Computed values

VOs (Pm-3m), NM calculation by DFT (PBE) -> calculated band gap 0.00 eV